Formula & Space group & Case & Method & Computed bandgap energy [eV] & observed \\
\hline
Fe2Na2OTe2 & I4/mmm & lattice parameters set to Na2Fe2OSe2 values & PBEsol & 0.00 & - \\
luzonite Ga3AlAs4 & P-43m & - & CAM-B3LYP & 3.92 & Ga0.75Al0.25As (alloy, F-43m): band gap 1.81 eV (film, 300 K, direct, reflectivity) \\
HfTiWPd & P4mm & on the lattice of HfTiNbPd & r2SCAN & 0.00 & - \\
RaPbSe2 & R-3m & - & rSCAN & 1.79 & - \\
TaCs2SBr5 & I4mm & - & rev-vdW-DF2 & 1.70 & - \\
ordered Cu2ZrSe1.5S1.5 & Cm & - & AM05 & 0.53 & - \\
V2YLaO8 & I-4 & (100) plane strained biaxially by -3% & r2SCAN & 3.13 & - \\
Sc4BiAs2Te & Cmmm & - & r2SCAN & 0.00 & - \\